DFT results

The recoil ejection of Hf from the surface of pristine monoclinic HfO$_2$($\bar{1}$11) (kick 25° from the outward normal at a random open azimuth to the Hf atom, which has 6 Hf-O bonds to the surface and lies 0.91 Å below the highest atom, 1.31 nm² cell at 0 K) was studied in r2SCAN meta-GGA (remark: not checked against measurements), where its frozen-atom removal energy (to take neutral Hf far away with every atom frozen) equals 24.62 eV.